Computed values

formula, case, functional, remark, result
4H-SiC (P63mc) at a substitutional Ge doping level of 3.8×10²⁰/cm³ (0.781% of C lattice sites), "periodic supercell, dopant charge state q = 0, k site next to 4 Si, undoped r2SCAN cell parameters, site point group 3m, SOC not included", LAK on r2SCAN geometries, "not checked against measurements; another form is close in energy, and other methods may prefer it", ΔE_C on doping (host-core aligned) -0.009 eV; remaining spectral weight at the bottom of the conduction band 92 %; germanium character of the conduction band edge 0.8 %
"InGaZnO4:Se (R3m, 6.25% substitution on the O site, [Se] = 3.1×10²¹ cm⁻³)", "crystal with Ga and Zn in separate layers, periodic array of neutral dopants, site beside 1 Ga and 3 Zn, at the undoped r2SCAN lattice, site symmetry 3m, no spin-orbit coupling", LAK on r2SCAN geometries, "not checked against measurements; another form is close in energy, and other methods may prefer it", ΔE_C on doping (host-core aligned) 0.164 eV; remaining spectral weight at the bottom of the conduction band 92 %; selenium character of the conduction band edge 2.5 %
"InGaZnO4:Lu (R3m, 25% substitution on the Zn site, [Lu] = 3.1×10²¹ cm⁻³)", "host crystal with unmixed Ga and Zn layers at its undoped r2SCAN lattice constants, regularly spaced neutral dopants, without spin-orbit effects", LAK on r2SCAN geometries, not checked against measurements, ΔE_C on doping (host-core aligned) -0.001 eV; remaining spectral weight at the bottom of the conduction band 98 %; lutetium character of the conduction band edge 3.2 %
3C polytype of SiC (F-43m) with indium substituting for 3.7% of the silicon at a dopant density of 1.8×10²¹ cm⁻³, "regularly spaced neutral dopants, constrained to the pristine r2SCAN cell, no SO coupling", TASK on r2SCAN geometries, not checked against measurements; its carriers are neither clearly free nor bound, ΔE_C on doping (host-core aligned) 0.117 eV; remaining spectral weight at the bottom of the conduction band 96 %; indium character of the conduction band edge 3.7 %; conduction band edge spin splitting (minority minus majority) 0.003 eV